HfZrO4 [Pc], (C_O–H_i) defect complex, polar orthorhombic phase, Hf and Zr in alternate (001) planes, charge +1, at a 3-fold site of O, C1 symmetry, local vibrational mode: the highest of 4, mainly a stretch of C-H
functional: PBEsol at r2SCAN's lattice
remark: the structure may be metastable in r2SCAN
harmonic wavenumber: 2922 cm-1

Si, point defect H_i, charge +1, D3d symmetry, local vibrational mode: the only one, an asymmetric Si-H-Si stretch
functional: PBEsol at r2SCAN's lattice
remark: rough, as the stretch pulls hard on its neighbours
harmonic wavenumber (64-site cell, one k-point): 2079 cm-1

monoclinic HfO2 [P21/c], C on O's site next to In on Hf's site, charge 0, at a 3-fold site of O, C1 symmetry, local vibrational mode: the only one, mainly a stretch of O-C
functional: r2SCAN
remark: its lab check passed, but had no case like this
harmonic wavenumber: 887 cm-1
harmonic wavenumber (¹³C in place of ¹²C at the defect's C): 867 cm-1
harmonic wavenumber (¹⁸O in place of ¹⁶O at an O 1.46 Å from the defect's C): 869 cm-1

α-cristobalite SiO2(101) with 4.9 single silanols per nm², loss peak (mostly the O-H stretch of weakly hydrogen-bonded OH bonded to Si) in the infrared difference spectrum (after less before, reacting groups only, field normal to the surface, 20 cm-1 line width) of the step O-H* + HfBr4 → O-HfBr3* + HBr, 1.6 nm² cell
functional: r2SCAN+rVV10
remark: such values missed their lab check in r2SCAN+rVV10; the product may have lower forms
harmonic wavenumber: 3696 cm-1

amorphous Ta2O5 with a surface OH density of 4.7 nm⁻², band of the bend of OH bonded to two Ta (the lower in wavenumber of 2 such; one mode per cell), 1.3 nm² cell
functional: r2SCAN+rVV10
remark: such values missed their lab check in r2SCAN+rVV10; one small patch, and a learned potential made the glass
harmonic wavenumber: 804 cm-1
harmonic wavenumber with D in place of H: 626 cm-1

β-Si3N4(0001) with 6.0 NH2 and 6.0 NH per nm², band of the antisymmetric N-H stretch of weakly hydrogen-bonded NH2 bonded to Si (9 modes per cell), 1.5 nm² cell
functional: r2SCAN+rVV10
remark: such values missed their lab check in r2SCAN+rVV10
harmonic wavenumber (intensity-weighted mean): 3600 cm-1
harmonic wavenumber with D in place of H: 2654 cm-1

beta-Ga2O3, (C_O–Zn_Ga) defect complex, charge +3, at a 4-fold site of Ga and a 3-fold site of O, C1 symmetry, local vibrational mode: the 3rd highest of 3, mostly of atoms other than the defect's C
functional: RPBE at r2SCAN's lattice
remark: its lab check passed, but had no case like this
harmonic wavenumber: 1032 cm-1

GaN(0001) slab with its topmost Ga atoms present as 75% Ga–OH and 25% Ga–H2O, band of the rock of OH2 bonded to Ga (3 modes per cell), 1.0 nm² cell
functional: r2SCAN+rVV10
remark: the slab has an unscreened polarization field
harmonic wavenumber (intensity-weighted mean): 1154 cm-1
harmonic wavenumber with D in place of H: 834 cm-1